DFT (LDA) gives ordered SnTe0.5Se0.5 (P4/mmm, No. 123) (remark: doubtful: the cell and its end members may not have kept one structure) an E_mix (ref. SnTe and SnSe, both Fm-3m) of 30.25 meV/atom.
HISS gives Sn4Te3Se (Pm-3m) (remark: doubtful: the cell and its end members may not have kept one structure) an E_mix (ref. SnTe and SnSe, both Fm-3m) of 24.76 meV/atom.